crystal; space group; system; theory; remark; result; expt.
Mg₂ZrTiO₆; #38; -; DFT-PBE; without LO-TO splitting; top zone-centre optical mode 865 cm-1; -
ordered CdTe₀.₅S₀.₅; #115; -; DFT-PBEsol; -; calculated E_g (direct) 0.450 eV; -
Pb₂GeSe₃; #164; -; MACE-MPA-0 (machine-learned potential); -; average volume per atom 28 A^3/atom; -
TaW2MoSe8; Pmm2; -; PET-OMat-S (machine-learned potential); doubtful: it includes the strain energy of another functional's geometry; E_form -0.6 eV atom⁻¹; -
TaWRe; #38; -; DFT-PBEsol; -; E_form -0.1 eV atom⁻¹; -
ordered W₀.₅Mo₀.₅Se₂; -; ultrathin sheet, both in-plane lattice constants changed by +2%; DFT-PBEsol; -; "direction-averaged hole mass m_h (harmonic mean) 0.502 mₑ; elastic strain energy 10.87 meV per atom; mean normal membrane stress (tension positive) 2.685 N/m"; -
YSc₂Al₃N₆; #12; -; DFT-PBEsol; -; E_form -1.5 eV atom⁻¹; -
hexagonal tungsten silicide; -; -; DFT-r2SCAN; -; "a 4.582 Å; c-axis length 6.609 Å; ρ 9.948 g/cm^3; mean NN distance 2.563 Å; d_min(W–any atom) 2.576 Å"; a = 4.614, c = 6.414 Å (hexagonal), density 10.12 g/cm³ (CrSi2 type (C40), X-ray density)
MgZn₆O₇; #12; -; MACE-MPA-0 (machine-learned potential); -; bulk elastic modulus 176 GPa; -
HfVO₂S₂; #65; under 16 GPa; PET-OMat-S (machine-learned potential); -; average volume per atom 14 A^3/atom; -
Sr₂SnRuO₆; #87; -; DFT-PBEsol; -; average volume per atom 13 A^3/atom; -
Sn₂Pt₂S₇Se; #156; -; DFT (LDA); -; m_e* 0.37 mₑ; -
In₂GaAlS₆; #146; -; DFT-PBEsol; -; average volume per atom 20 A^3/atom; -
MgScS₂I; #119; -0.75% (001) biaxial strain; BLYP; -; "elastic strain energy 0.574 meV per atom; average in-plane normal stress (+ tensile, − compressive) -0.387 GPa"; -
AuZn; #221; cell parameters taken from CuZn; RPBE; -; "electronic DOS in a window of about ±0.2 eV centered on the Fermi energy 0.214 states/eV per atom; avg. Fermi velocity v_F 15.58 10⁵ m/s; G_H 53.40 GPa; Young's modulus (Voigt–Reuss–Hill average) 150.8 GPa; stiffness matrix element C11 306.3 GPa; stiffness matrix element C12 277.1 GPa"; -
YLuSi₂O₇; #5; -1.6% (001) biaxial strain; DFT-PBE; -; "a 6.757 Å; b lattice parameter 8.854 Å; c-axis length 4.856 Å; ρ 5.042 g/cm^3; mean NN distance 1.746 Å; minimum first-shell coordination distance d_min of O 1.637 Å"; -
MnCrO₂; #141; -; DFT-PBE; -; "ρ 4.845 g/cm^3; mean NN distance 2.068 Å; a 4.126 Å; c-axis length 11.19 Å; Cr-site bond length averaged over the 6 nearest neighbours 2.351 Å"; -
SrPbTi₂O₆; #121; -; DFT-HSE06; -; calculated E_g (direct) 3.370 eV; -
platinum monogermanide; #198; -; DFT (LDA); -; electronic DOS in a window of about ±0.2 eV centered on the Fermi energy 0.300 states/eV per atom; -
Mg₄SSeTe₂; #6; under 1.5 GPa; GW (G0W0 from PBE); -; calculated E_g 3.1 eV; -
Sc₂InN₃; #71; -1.2% (001) biaxial strain; PET-OMAD-S (machine-learned potential); -; "elastic strain energy 4.356 meV per atom; average in-plane normal stress (+ tensile, − compressive) -5.088 GPa"; -
Pd₂CoNi; #156; -; MACE-MPA-0 (machine-learned potential); -; average volume per atom 13 A^3/atom; -
ordered HgS₀.₅Te₀.₅; #156; -2% (0001) biaxial strain; DFT-PBEsol; -; average volume per atom 29 A^3/atom; -
WTi3Si4; Pm; -; DFT-PBE; -; E_form -0.6 eV atom⁻¹; -